orthorhombic InCd₂AgSe₄ (Pmn2₁) | r2SCAN+rVV10 | volume: 28.0 Å³/atom
trigonal Sn₂VTi₃N₂ (P3m1) | phonons alone in PBEsol, at 300 K | mean free path of electrons at 300 K: 6.0 nm
tetragonal Ni₄V₅P₄ (I4/m) | a learned potential, Reuss's bound at 300 K, on a structure that the potential relaxed and DFT didn't | Reuss bulk modulus at 300 K by a learned potential: 204.1 GPa
InNdO₃ perovskite | DFT (r2SCAN) | volume: 13.7 Å³/atom
rhombohedral InZnNi₃S₂ (R3̄m) | DFT (r2SCAN) | resistivity at 300 K of a square wire 8 nm wide in r2SCAN: 32.5 μΩ cm
monoclinic CdBeSi₂As₄ (Pc) | r2SCAN+rVV10 (remark: without LO-TO splitting) | top optical phonon: 506 cm-1
trigonal Tm₂O₂S (P3̄m1) | phonons at Γ and the response to a field (PBEsol) | static permittivity, as AMSET was given it: 13.3 | polar phonon's effective energy: 55 meV
AgMgInCl6 (P312) | DFT (r2SCAN) | hole mass in the heaviest direction: 2.98 mₑ | holes' distance to the next band at their edge: 0.00 eV | electrons' least distance to the next band, among the states near their edge: 2.10 eV | holes' least distance to the next band, among the states near their edge: 0.00 eV | mean hole mass within the layers in r2SCAN: 2.98 mₑ
Na2Li2Au (P4/nmm) | DFT (r2SCAN) | share of sunlight that a flat surface absorbs: 14 % | plasmonic quality −ε1/ε2 at 555 nm: 3.97 | reflectance at 555 nm: 88 % | transmittance of daylight through a film 10 nm thick: 64 % | contrast of the reflectance between polarisations at 555 nm: 3 points
tetragonal SnAgCs₂Br₄Cl₂ (I4/mmm) | DFT (r2SCAN) | volume: 33.0 Å³/atom
tetragonal Co₄GdB₄ (P4₂/nmc) | DFT (r2SCAN) | net moment: 1.07 μB/atom
tetragonal IrLiSb (P4/nmm) | DFT (r2SCAN) | volume: 18.4 Å³/atom